Computed values

TiV2Mo9 (space group Immm) by LDA (remark: doubtful: it includes the strain energy of another functional's geometry) => ΔE_mix vs. Fm-3m VMo₃ and Fm-3m TiMo₃ -3.369 meV atom⁻¹